First-principles data

Crystal  Symmetry  System  Functional  Remark  Result
HgMnSSe  P3m1, trigonal  (11-20) facet, 4.1 Å film  GGA-PBEsol  -  average nearest-neighbor distance 2.375 Å; z_max − z_min of the slab's atomic positions 2.493 Å; closest atom–atom distance 2.297 Å
Sc8AlGaN10  P-1  -  LDA  doubtful: it includes the strain energy of another functional's geometry  mixing enthalpy with respect to C2/m Sc4AlN5 and C2/m Sc4GaN5 0.262 meV/atom
Bi2Te2S  R3m, rhombohedral  isolated sheet, 2 layers  GGA-PBEsol  -  conduction-band effective mass 0.11 m_e
Mo2SSe3  P3m1  neutral S-on-Se antisite (site 1 of 3), 24-atom cell, from the pure elements  GGA-PBEsol  doubtful: it includes the strain energy of another functional's geometry  E_f -0.43 eV